DFT results

With GGA-PBE, we obtain for CsBa4Au5 [Cmcm] a magnetic moment per atom of 0.00 μB per atom.

Calculations on KBiF4 [I41/amd] with r²SCAN yield a magnetic moment per atom of 0.00 μB per atom.

Calculations on SnHfPbO6 [P42nm] with HSE06+D3 yield a magnetic moment per atom of 0.00 μB per atom.

With r²SCAN+rVV10, we obtain for RbMgCl3 [P63/mmc] a magnetic moment per atom of 0.00 μB per atom.

Calculations on ordered K0.5Na0.5CdF3 [Pmc21] with r²SCAN yield a magnetic moment per atom of 0.00 μB per atom.

With r²SCAN, we obtain for Li2PtAl [F-43m] a magnetic moment per atom of 0.00 μB per atom.

With r²SCAN+rVV10, we obtain for InBiF8 [P6222] a magnetic moment per atom of 0.00 μB per atom.

With r²SCAN+rVV10, we obtain for La2GeCl2 [P-3m1] a magnetic moment per atom of 0.00 μB per atom.

Calculations on Os2SrB2 [Fddd] with GGA-PBEsol yield a magnetic moment per atom of 0.00 μB per atom.

Calculations on monoclinic WZnO4 with r²SCAN+D4 yield a magnetic moment per atom of 0.00 μB per atom.

With r²SCAN, we obtain for Ir4SmB4 [P42/n] (remark: 4f moments left out) a magnetic moment per atom of 0.00 μB per atom.

With r²SCAN, we obtain for ScY2O3Br3 [C2/m] a magnetic moment per atom of 0.00 μB per atom.

Calculations on CsSiN2H [Immm] with r²SCAN+rVV10 yield a magnetic moment per atom of 0.00 μB per atom.

Calculations on MoNa2O4 [Cmcm] with r²SCAN yield a magnetic moment per atom of 0.00 μB per atom.

Calculations on K3OI [Pm-3m] with r²SCAN+rVV10 yield a magnetic moment per atom of 0.00 μB per atom.

With GGA-PBE, we obtain for Pa3Th [Pm-3m] a magnetic moment per atom of 0.00 μB per atom.

Calculations on VBa2KO5 [Cc] with r²SCAN yield a magnetic moment per atom of 0.00 μB per atom.

Calculations on Sn3Tl4Rh8Mg3 [P4/mmm] with r²SCAN yield a magnetic moment per atom of 0.00 μB per atom.

Calculations on chalcostibite CuSbS2 with GGA-PBE yield a magnetic moment per atom of 0.00 μB per atom.

Calculations on Sn2Zr2C [R-3m] with GGA-PBE yield a magnetic moment per atom of 0.00 μB per atom.

With r²SCAN, we obtain for B2PN [P3m1] a magnetic moment per atom of 0.00 μB per atom.

With r²SCAN, we obtain for La2Be2GeO7 [P-421m] a magnetic moment per atom of 0.00 μB per atom.

With r²SCAN+rVV10, we obtain for CdLiPO4 [I-4] a magnetic moment per atom of 0.00 μB per atom.

With r²SCAN, we obtain for NpPuO6 [P-1] a magnetic moment per atom of 0.12 μB per atom.